crystal  space group  theory  lightness (L*)  CIE a*  b*  CIE 1976 a,b chroma
CaLa2Pd4Sb3  P-4m2  r2SCAN  74  0.00  4  4